Calculated properties

Within hybrid DFT (HSE06), Hf on Al's site next to Li on Al's site in wurtzite AlN [P63mc] (in its lowest form at each charge) (remark: not checked against measurements) is found to have a change in defect formation energy at -1.5% volumetric strain under hydrostatic deformation, charge state 0 of 206 meV, a change in defect formation energy at +1.5% volumetric strain under hydrostatic deformation, charge state 0 of -208 meV, a strain-induced shift in formation energy under -2% in-plane biaxial strain on (001), charge state q = 0 of 573 meV, a strain-induced shift in formation energy under +2% in-plane biaxial strain on (001), charge state q = 0 of -668 meV, a strain-induced shift in formation energy for the lowest-energy defect orientation, uniaxial stress along [100], -1% strain, q = 0 of 93 meV and a strain-induced shift in formation energy for the lowest-energy defect orientation, uniaxial stress along [100], +1% strain, q = 0 of -126 meV.
Within hybrid DFT (HSE06), the F-Mn pair (F$_{\mathrm{i}}$–Mn$_{\mathrm{Ga}}$) in gallium(III) nitride (lowest-energy configuration for each charge state) (remark: not checked against measurements) is found to have a formation energy change ΔE$_{form}$ at the VBM for defect charge -1 and a -1.5% hydrostatic change in cell volume of 172 meV, a formation energy change ΔE$_{form}$ at the VBM for defect charge -1 and a +1.5% hydrostatic change in cell volume of -167 meV, a formation enthalpy change of the defect in charge state -1 with -2% equibiaxial strain in the (001) plane, Fermi energy at the valence-band edge of 249 meV, a formation enthalpy change of the defect in charge state -1 with +2% equibiaxial strain in the (001) plane, Fermi energy at the valence-band edge of -398 meV, a ΔE$_{form}$ (-1% strain, uniaxial stress ∥ [100], q = -1, E$_F$ at VBM, most stable orientation) of -3 meV and a ΔE$_{form}$ (+1% strain, uniaxial stress ∥ [100], q = -1, E$_F$ at VBM, most stable orientation) of -97 meV.
Within hybrid DFT (HSE06), the Y-La pair (Y$_{\mathrm{Hf}}$–La$_{\mathrm{Hf}}$) in zircon-type hafnium orthosilicate (lowest-energy configuration for each charge state) (remark: the supercell may bias an open shell's anisotropy; not checked against measurements) is found to have a formation energy change ΔE$_{form}$ at the VBM for defect charge +1 and a -1.5% hydrostatic change in cell volume of 595 meV, a formation energy change ΔE$_{form}$ at the VBM for defect charge +1 and a +1.5% hydrostatic change in cell volume of -588 meV, a formation enthalpy change of the defect in charge state +1 with -2% equibiaxial strain in the (001) plane, Fermi energy at the valence-band edge of 964 meV, a formation enthalpy change of the defect in charge state +1 with +2% equibiaxial strain in the (001) plane, Fermi energy at the valence-band edge of -876 meV, a ΔE$_{form}$ (-1% strain, uniaxial stress ∥ [100], q = +1, E$_F$ at VBM, most stable orientation) of 200 meV and a ΔE$_{form}$ (+1% strain, uniaxial stress ∥ [100], q = +1, E$_F$ at VBM, most stable orientation) of -242 meV.
As on Si's site next to a vacancy of Si in α-quartz SiO2 [P3221] (in its lowest form at each charge) was studied in hybrid DFT (HSE06) (remark: the supercell may bias an open shell's anisotropy; depends on the cell's size; not checked against measurements), where its change in defect formation energy at -1.5% volumetric strain under hydrostatic deformation, charge state 0 equals -47 meV, its change in defect formation energy at +1.5% volumetric strain under hydrostatic deformation, charge state 0 equals 64 meV, its strain-induced shift in formation energy under -2% in-plane biaxial strain on (001), charge state q = 0 equals 61 meV, its strain-induced shift in formation energy for the lowest-energy defect orientation, uniaxial stress along [100], -1% strain, q = 0 equals -60 meV and its strain-induced shift in formation energy for the lowest-energy defect orientation, uniaxial stress along [100], +1% strain, q = 0 equals -56 meV.